Calculated properties

- CoPdZnO4 (Imma): DFT-PBEsol mean density of states in a window of roughly ±0.4 eV centred on EF 0.387 states/eV per atom
- UGeO4 (I4_1/a): PBEsol+SOC maximum site-projected spin moment 1.610 μB, maximum absolute m_orb over all atomic sites 2.194 μB
- Ra4Mg4Sb3PH4 (P3m1): DFT-PBEsol theoretical band gap 1.52 eV
- Rb3Mn2Br7 (I4/mmm), (100) surface, 7.9 Å film: DFT-HSE06 (remark: not the ground state) maximum site-projected spin moment 4.670 μB
- Li4Pt3Si (R32): LAK mean density of states in a window of roughly ±0.4 eV centred on EF 0.236 states/eV per atom
- MoPd6Zn (P4/mmm), Nb substituting for Mo, 1 in 4: DFT-HSE06 mean density of states in a window of roughly ±0.4 eV centred on EF 0.276 states/eV per atom
- Zn4SSe2Te (R3m): Stillinger-Weber (force field) VRH shear modulus G 36.12 GPa, Young's modulus (Voigt–Reuss–Hill average) 95.35 GPa, elastic stiffness c11 153.5 GPa, elastic stiffness c12 71.72 GPa, elastic stiffness c13 55.59 GPa, elastic stiffness c33 128.1 GPa
- Ta3NbRu12 (Im-3m): DFT-r2SCAN ρ 13.23 g/cm³, mean nearest-neighbour distance 2.734 Å, a 7.743 Å, average distance from Nb to its 12 nearest neighbors 2.741 Å, average distance from Ta to its 12 nearest neighbors 2.736 Å
- LaRh6Si4 (P-6m2), As substituting for Si (8-fold site), 1 in 12: DFT-PBEsol energy of substitution 0.61 eV
- Sc4Mn4Si3Ge (Pm): DFT-PBEsol mean density of states in a window of roughly ±0.4 eV centred on EF 0.872 states/eV per atom, spin polarization near EF -15.28 %, maximum site-projected spin moment 1.794 μB, energy of mixing ΔE_mix (reference states: ScMnSi and ScMnGe, both in space group Pnma) 0.488 meV per atom
- Ti5Ru6Al (Immm), (001) surface, 12.9 Å film: HSE12s vacuum work function 4.49 eV
- Pb3Sn2HgTe6 (Pm), P at the Te position (P(Te)) (next to 5 Pb and 1 Sn), sublattice concentration 1/12: DFT-r2SCAN (remark: doubtful: the cells may differ in a second way, such as a distortion that only some of them made, so their differences needn't come from the stated change) a 7.943 Å, unit cell dimension c 11.01 Å